DFT results

SOGGA gives the (010) surface plane of Co3Mo2Si4 [Imm2, no. 44] (t_film = 17.3 Å) a computed electronic band gap of 0.00 eV.
mBEEF predicts that VTiSi4 [C2/m, no. 12] has a D(E) averaged from about 0.4 eV below to about 0.4 eV above E_F of 0.410 states/eV per atom.
vdW-DF-cx predicts that a neutral Se-on-Mo antisite in Cu3MoSe4 [P-43m, no. 215] (32-atom supercell, elemental reference states) (remark: doubtful: it includes the strain energy of another functional's geometry) has a defect formation energy of 1.59 eV.
r2SCAN predicts that neutral interstitial H in IrLa2 [P-3m1, no. 164] (27-atom supercell) has a largest displacement magnitude among host-lattice atoms of 0.138 angstrom.